DFT results

* rutile TiO2 [P42/mnm], Ni on Ti's site, charge +1, spin 1/2, about C1 symmetry: r2SCAN on HSE06 geometries (remark: this charge is never the stable one; the ground state is unsure) net spin on all the Ni atoms 0.02 electrons, net spin on all the O atoms 1.05 electrons, net spin on all the Ti atoms -0.07 electrons